| Crystal | System | Theory | Remark | Result |
|---|---|---|---|---|
| solid Gd(C13H32N3Si2)(hmds)2 (C13H32N3Si2 has SMILES CC(C)N=C([N-]C(C)C)N([Si](C)(C)C)[Si](C)(C)C) | molecular crystal, space group P21/c, 4 formula units per primitive cell, hypothetical packing copied from the Ce analogue | rev-vdW-DF2 | this method missed its lab check on differences between like compounds; this functional's sublimation energies depend on the pseudopotentials | static sublimation energy (no vibrations) 164.1 kJ/mol; sublimation enthalpy at 298 K (estimated as the static energy minus 2RT) 159.1 kJ/mol; energy to separate the crystal into unrelaxed molecules 180.1 kJ/mol; energy change of a free molecule on relaxing from its shape in the crystal -16.0 kJ/mol |
| solid Bi(C8H18PS2)3 (C8H18PS2 has SMILES CC(C)CP(=S)([S-])CC(C)C) | molecular crystal, space group P21/c, 4 formula units per primitive cell | r²SCAN-D4//rev-vdW-DF2 | the same calculation in rev-vdW-DF2 missed its lab check on differences between like compounds | static sublimation energy (no vibrations) 172.8 kJ/mol; sublimation enthalpy at 298 K (estimated as the static energy minus 2RT) 167.8 kJ/mol; D4 dispersion part of the static sublimation energy 125.2 kJ/mol |
| solid Fe(C9H10BN6)2 (C9H10BN6 has SMILES c1cnn([BH-](n2cccn2)n2cccn2)c1) | molecular crystal, space group P42/ncm, 4 formula units per primitive cell | rev-vdW-DF2 | this method missed its lab check on differences between like compounds; this functional's sublimation energies depend on the pseudopotentials | static sublimation energy (no vibrations) 140.1 kJ/mol; sublimation enthalpy at 298 K 136.2 kJ/mol; energy to separate the crystal into unrelaxed molecules 142.0 kJ/mol; energy change of a free molecule on relaxing from its shape in the crystal -1.9 kJ/mol |
| phase change Dy(C₅H₅)₂Cl (solid) → Dy(C₅H₅)₂Cl (gas) | chain structure, space group P212121, 4 formula units per primitive cell | rev-vdW-DF2 | this method missed its lab check on differences between like compounds; this functional's sublimation energies depend on the pseudopotentials | static sublimation energy (no vibrations) 180.6 kJ/mol; sublimation enthalpy at 298 K 174.0 kJ/mol |
| sublimation Cu4(C6H14PSe2)4(s) → Cu4(C6H14PSe2)4(g) (C6H14PSe2 has SMILES CC(C)P(=[Se])([Se-])C(C)C) | molecular crystal, space group P21/c, 4 formula units per primitive cell | r²SCAN-D4//rev-vdW-DF2 | the same calculation in rev-vdW-DF2 missed its lab check on differences between like compounds | static sublimation energy (no vibrations) 203.5 kJ/mol; sublimation enthalpy at 298 K (estimated as the static energy minus 2RT) 198.5 kJ/mol; D4 dispersion part of the static sublimation energy 152.1 kJ/mol |
| sublimation Li2(C11H25N2Si)2(s) → Li2(C11H25N2Si)2(g) (C11H25N2Si has SMILES CC(C)[N-][Si](C)(C)CN1CCCCC1) | molecular crystal, space group C2/c, 2 formula units per primitive cell | rev-vdW-DF2 | this method missed its lab check on differences between like compounds; this functional's sublimation energies depend on the pseudopotentials | static sublimation energy (no vibrations) 155.9 kJ/mol; sublimation enthalpy at 298 K (estimated as the static energy minus 2RT) 150.9 kJ/mol; energy to separate the crystal into unrelaxed molecules 160.5 kJ/mol; energy change of a free molecule on relaxing from its shape in the crystal -4.6 kJ/mol |
| sublimation 1/2 In2(C4H7O3)2(Me)4(s) → InC6H13O3(g) (C4H7O3 has SMILES COC(=O)C(C)[O-]) | molecular crystal, space group P1, 1 formula unit per primitive cell | rev-vdW-DF2 | this method missed its lab check on differences between like compounds; this functional's sublimation energies depend on the pseudopotentials | static sublimation energy (no vibrations) 130.9 kJ/mol; sublimation enthalpy at 298 K 125.1 kJ/mol |
| solid Cr(C5H5)(allyl)(CO)2 | molecular crystal, space group P21/c, 8 formula units per primitive cell, an ordered model of a disordered crystal | PBE0-D4//rev-vdW-DF2 | the same calculation in rev-vdW-DF2 missed its lab check on differences between like compounds | static sublimation energy (no vibrations) 82.3 kJ/mol; sublimation enthalpy at 298 K 76.4 kJ/mol; D4 dispersion part of the static sublimation energy 82.0 kJ/mol |